Computed values

crystal & system & method & remark & ⁶⁷Zn NQCC (C_Q) [MHz] \\
\hline
amorphous InGaZnO4 with a low mass density of 4.75 g cm⁻³ & Zn atom (bonded to 4 O; 3.29 Å from the defect) at an O vacancy (charge +2; the missing O was bonded to 1 In and 3 Zn; nearest metals In at 2.0 Å, Zn at 2.0 Å, Zn at 2.3 Å, Zn at 3.1 Å and Zn at 3.2 Å) & LAK on r²SCAN geometries & such values missed their lab check; a learned potential made the glass & -22.3 \\